First-principles data

With PBEsol, we obtain for the band of the Si-O stretch of O bonded to Hf and Si (mixed with the Si-O stretch of OH bonded to Si; the higher in wavenumber of 2 such; one mode per cell) at the reacting site after the step O-H* + (O)2Hf(C5H5)(NMe2)* → (O)3Hf(C5H5)* + HNMe2 (earlier: HfCp(NMe2)3 binds at O-H and loses NMe2 as HNMe2, then the grafted group loses NMe2 as HNMe2 to another O-H) on SiO2 (amorphous, surface OH: 4.1 nm⁻²) (1.5 nm² surface cell) (remark: such values missed their lab check in r2SCAN+rVV10; one small patch, and a learned potential made the glass; the product may have lower forms) a harmonic wavenumber of 1004 cm-1.

With PBEsol, we obtain for the band of the scissor of NH2 bonded to Hf (2 modes per cell) at the reacting site after the step N-Hf(NH2)(NMe2)2* + NH3 → N-Hf(NH2)2(NMe2)* + HNMe2 (earlier: Hf(NMe2)4 binds at N-H and loses NMe2 as HNMe2, then NH3 replaces the grafted group's NMe2 with NH2, releasing HNMe2) on β-Si3N4(0001) with 6.0 NH2/nm² and 6.0 NH/nm² (1.5 nm² surface cell) (remark: such values missed their lab check in r2SCAN+rVV10; another conformer than in r2SCAN+rVV10; the product may have lower forms) a harmonic wavenumber (intensity-weighted mean) of 1467 cm-1.